DFT results

With binary-encounter-Bethe (BEB) theory on Hartree-Fock orbitals with an ωB97M-V threshold, we obtain for gaseous CHClI (name: chloroiodomethyl radical) (remark: not checked against measurements) a Maxwellian EII rate coefficient at kT_e = 2 eV of 4.8e-16 m³/s, a Maxwellian EII rate coefficient at kT_e = 3 eV of 3.3e-15 m³/s, a Maxwellian EII rate coefficient at kT_e = 5 eV of 1.8e-14 m³/s and a Maxwellian EII rate coefficient at kT_e = 10 eV of 8.4e-14 m³/s.